## C3H7PO2 (P-1), external pressure of 4 GPa
rVV10 results
mean atomic volume: 8 Å³/atom

## lead cadmium zinc selenide (Pb2Cd2ZnSe5) (Cm)
r2SCAN results
mean atomic volume: 30 Å³/atom